Calculated properties

We ran HSE06-D3(BJ)//r2SCAN+rVV10 with a CCSD(T) cluster correction on the etch step (*Si)Si(OH)3 + H2O(g) + H2O(g) → *SiH + H2O(g) + Si(OH)4(g) (H2O breaking the last Si-Si back bond, with a second H2O as the proton's relay; once the site has reacted with 2 H2O) on Si(110), with one H on each top Si atom (1.25 nm² cell) (remark: r2SCAN+rVV10 missed its lab check on barriers; a lower path may exist; in some methods the barrier is that of a needless saddle; may include the relief of strain in an etched pit; the relay never takes the proton) and found that its backward barrier from a reaction intermediate is 3.73 eV.
We ran rev-vdW-DF2//r2SCAN+rVV10 on the reaction O-H* + TiCp(NMe2)3 → O-Ti(C5H5)(NMe2)2* + HNMe2 (first ligand exchange) on α-cristobalite SiO2(101) at a hydroxyl coverage of 4.9 nm⁻² (one OH per silanol Si) (1.63 nm² supercell) (remark: r2SCAN+rVV10 missed its lab check on barriers; a barrierless path may exist; a higher saddle may lie on the way; the saddle covers only a later part of the step; the saddle covers only part of the step) and found that its transition-state energy relative to the adsorbed products is 0.13 eV.